At the the study of a defect in HSE06 (with r2SCAN's lattice and size correction) level, a Co dopant on a Cd site in BeCdSi₂P₄ (I-4, No. 82) shows a defect's acceptor level by HSE06, above the valence-band top of 1.68 eV and a defect's deepest level by HSE06, from the nearer band edge of 0.37 eV.

At the the study of a defect in HSE06 (with r2SCAN+rVV10's lattice and size correction) level, Br on Se's site in MgAl2Se4 (R-3m) shows a defect's acceptor level by HSE06, above the valence-band top of 1.91 eV, a defect's deepest level by HSE06, from the nearer band edge of 0.20 eV and a Br's donor level below the conduction-band bottom, by HSE06 of 0.20 eV.

At the the study of a defect in HSE06 (with r2SCAN's lattice and size correction) level, an In dopant on a Ca site in calcium titanium oxide CaTi₃O₇ (Pnma, No. 62) shows a defect's acceptor level by HSE06, above the valence-band top of 4.50 eV, a defect's deepest level by HSE06, from the nearer band edge of 0.65 eV and a In's donor level below the conduction-band bottom, by HSE06 of 0.65 eV.

At the the study of a defect in HSE06 (with r2SCAN's lattice and size correction) level, a H interstitial defect in m-ZrO₂ shows a defect's acceptor level by HSE06, above the valence-band top of 4.02 eV, a defect's deepest level by HSE06, from the nearer band edge of 1.23 eV, an interstitial hydrogen's donor level below the conduction-band bottom, by HSE06 of 1.23 eV and a formation energy of interstitial H⁺ at the valence-band top, from H2 gas, by HSE06 of -2.03 eV.

At the a hydrogen-like model (on r2SCAN's band mass) level, Li on Ru's site in FeSi-type RuSi (P213) (remark: a hydrogen-like estimate) shows a defect's acceptor level by HSE06, above the valence-band top of 0.01 eV and a defect's deepest level by HSE06, from the nearer band edge of 0.01 eV.

At the the study of a defect in HSE06 (on r2SCAN's structures) level, an O dopant on a N site in LiGe₂N₃ (Cmc2₁, No. 36) shows a defect's acceptor level by HSE06, above the valence-band top of 3.81 eV, a defect's deepest level by HSE06, from the nearer band edge of 0.57 eV and a dopant donor level below the conduction-band bottom, by HSE06 of 0.57 eV.

At the the study of a defect in HSE06 (in r2SCAN's lattice) level, a Rh dopant on a Cd site in CdAlSbSe (R3m, No. 160) shows a defect's acceptor level by HSE06, above the valence-band top of 0.90 eV and a defect's deepest level by HSE06, from the nearer band edge of 0.38 eV.

According to a hydrogen-like model (on r2SCAN's band mass), the Cu vacancy in Cu₂HgGeTe₂S₂ (Fmm2, No. 42) (remark: a hydrogen-like estimate) has a defect's acceptor level by HSE06, above the valence-band top of 0.02 eV and a defect's deepest level by HSE06, from the nearer band edge of 0.02 eV.

According to a hydrogen-like model (on r2SCAN+rVV10's band mass), Cu vacancy in Cu2GaAlTe4 (I-4) (remark: a hydrogen-like estimate) has a defect's acceptor level by HSE06, above the valence-band top of 0.04 eV and a defect's deepest level by HSE06, from the nearer band edge of 0.04 eV.

At the a hydrogen-like model (on r2SCAN+rVV10's band mass) level, a H interstitial defect in copper hafnium telluride Cu₂HfTe₃ (C2/m, No. 12) (remark: a hydrogen-like estimate) shows a defect's acceptor level by HSE06, above the valence-band top of 0.02 eV and a defect's deepest level by HSE06, from the nearer band edge of 0.02 eV.

According to the study of a defect in HSE06 (with r2SCAN's lattice and size correction), a Sn dopant on a Te site in Bi₂W₃O₁₀(TeO₃)₂ (C2/c, No. 15) has a defect's acceptor level by HSE06, above the valence-band top of 2.31 eV and a defect's deepest level by HSE06, from the nearer band edge of 2.02 eV.

At the the study of a defect in HSE06 (with r2SCAN+rVV10's lattice and size correction) level, a La dopant on a Ba site in Ba₂Lu(BO₃)₂Cl (P2₁/m, No. 11) shows a defect's acceptor level by HSE06, above the valence-band top of 5.59 eV, a defect's deepest level by HSE06, from the nearer band edge of 0.79 eV and a dopant donor level below the conduction-band bottom, by HSE06 of 0.79 eV.

At the the study of a defect in HSE06 (on r2SCAN+rVV10's structures) level, O on N's site in LiCN5H2 (P21/c) shows a defect's acceptor level by HSE06, above the valence-band top of 3.01 eV, a defect's deepest level by HSE06, from the nearer band edge of 2.48 eV and a dopant donor level below the conduction-band bottom, by HSE06 of 2.48 eV.

At the a hydrogen-like model (on r2SCAN+rVV10's band mass) level, the Bi vacancy in Bi₂GeSe₄ (R3m, No. 160) (remark: a hydrogen-like estimate) shows a defect's acceptor level by HSE06, above the valence-band top of 0.00 eV.